MACE-MPA-0 (machine-learned potential) predicts that SrCaTa2O6 (I-42m) (+1.5% biaxial strain in the (110) plane) has a cell volume per atom of 13 Å^3/atom.
PBEsol+D3(BJ) predicts that GaBP2 (P-4m2) (at 20 GPa) has a cell volume per atom of 14 Å^3/atom.